Hf2Zn3Ga (#25) by r²SCAN -> field gradient Vzz (Ga) 6.15 ×10²¹ V/m², field gradient's asymmetry (Ga) 0.10, quadrupole coupling size (Ga) 25.4 MHz, highest NQR line (Ga) 12.7 MHz
CeRh2O5 (#62) by r²SCAN -> field gradient Vzz (Rh) 3.31 ×10²¹ V/m², field gradient's asymmetry (Rh) 0.64
TmNi2Ge2 (#139) by r²SCAN -> field gradient Vzz (Ni) 0.72 ×10²¹ V/m², field gradient's asymmetry (Ni) 0.00, quadrupole coupling size (Ni) 2.81 MHz, highest NQR line (Ni) 1.41 MHz, field gradient Vzz (Ge) 6.93 ×10²¹ V/m², field gradient's asymmetry (Ge) 0.00
Fe2CoNiN (#123) by r²SCAN -> field gradient Vzz (Fe) -5.09 ×10²¹ V/m², field gradient's asymmetry (Fe) 0.53, field gradient Vzz (Co) 0.67 ×10²¹ V/m², field gradient's asymmetry (Co) 0.00, quadrupole coupling size (Co) 6.81 MHz, highest NQR line (Co) 1.46 MHz